Calculated properties

| Crystal | Space group | System | Theory | Remark | Result |
|---|---|---|---|---|---|
| bixbyite In2O3 | Ia-3 | N on O's site next to N on O's site, in its lowest form at each charge | HSE06 hybrid DFT | the supercell may bias an open shell's anisotropy; not checked against measurements | biaxial strain coefficient of the defect formation energy ((001) plane, tensile positive), lowest value over all orientations, charge state +3, Fermi energy at the valence-band edge -191 meV/%; max. slope of formation energy vs. (001) biaxial tensile strain across orientational variants of the defect, q = +3, EF = VBM -103 meV/%; dE_f/dε for uniaxial stress ∥ [110] (ε > 0 in tension, q = +3, EF = E_VBM, min. over orientations) -69 meV/%; max ∂E_form/∂ε for [110] uniaxial stress, tension positive, maximum taken over orientations, charge state q = +3, εF = VBM -1 meV/% |
| monoclinic HfO₂ | - | cobalt at an interstitial site (Coᵢ), in its lowest form at each charge | HSE06 hybrid DFT | the supercell may bias an open shell's anisotropy; not checked against measurements | biaxial strain coefficient of the formation energy ((001) plane, tensile strain positive) in charge state +3, Fermi energy at the valence-band maximum -100 meV/%; ∂E_form/∂ε for [100] uniaxial loading with free lateral relaxation, tensile strain positive, charge +3, Fermi energy at the VBM -1 meV/% |